First-principles data

Ra4OF6 [P4_2/nmc] | DFT (r2SCAN) | compression modulus 51 GPa